{"compound": "InGaZnO₄ (amorphous, quench rate = 270 K/ps)", "system": "Zn atom (bonded to 4 O; 3.58 Å from the defect) at an O vacancy (charge +2; the missing O was bonded to 2 In and 2 Zn; nearest metals In at 2.4 Å, Zn at 2.4 Å, In at 2.4 Å, Zn at 2.5 Å and Zn at 3.2 Å)", "method": "r2SCAN", "remark": "not checked against measurements; a learned potential made the glass; without the cell's charged background, about 0.2 eV higher per unit of positive charge; with the core hole its sign may differ", "initial-state Zn 1s core-level shift (CLS) from the mean Zn binding energy in the defect-free film [eV]": 0.01, "initial-state Zn 1s core-level shift (CLS) from the same atom's binding energy in the pristine structure [eV]": -0.06}